Calculated properties

When the Ta$_\text{Hf}$-La$_\text{Hf}$ associate in monoclinic HfO$_2$ (charge -1, spin 1/2, about C1 symmetry, nucleus: Hf with 7 O at 2.05 to 2.23 Å, 3.39 Å from the atom with the most spin) is calculated with DD-PBE0 on HSE06 geometries (remark: hardly checked against measurements for such a metal; the isotropic part lacks core polarization), the A$_{iso}$(¹⁷⁷Hf) is 22.0 MHz and the ¹⁷⁷Hf anisotropic hyperfine parameter b (A∥ = a + 2b) is -0.41 MHz.